DFT results

Q: What does AM05 give for In2NBi (P4/nmm)?
A: The density of states within about 0.2 eV of the Fermi level is 0.423 states/eV per atom.

Q: What does AM05 give for Mg4AgAl3 (P4/mmm)?
A: The computed band gap is 0.00 eV.

Q: What does r2SCAN give for TlNa2Bi (Pmmn)?
A: The volume is 28.1 Å³ per atom.

Task: estimate the HSE06+D3 result for SnBiSe3 (R-3, no. 148) (biaxially strained by +0.8% in the (0001) plane).
Answer: computed smallest direct gap 0.584 eV, energy relative to the unstrained cell 0.980 meV/atom and mean in-plane stress, positive in tension 0.665 GPa

Q: What does r2SCAN+SOC give for BaPt3Cu2 (P6/mmm, no. 191)?
A: The volume is 18.0 Å³ per atom.

Q: What does revTPSS give for InScZnO4 (R3m, no. 160) (biaxially strained by +1% in the (0001) plane)?
A: The electron effective mass is 0.25 electron masses.

Q: What does SCAN give for Sc6RuTe2 (P-62m, no. 189)?
A: The density of states within about 0.2 eV of the Fermi level is 0.959 states/eV per atom.

Q: What does HSE06 give for Zn3InAlSe6 (R3, no. 146)?
A: The computed smallest direct gap is 2.315 eV and the hole mass (harmonic mean over directions) is 0.522 m_e.